Simulation summary

TbAl₃(BO₃)₄ (space group No. 155) was studied in r2SCAN, where its no equals 1.782 and its n (E ∥ c) equals 1.709.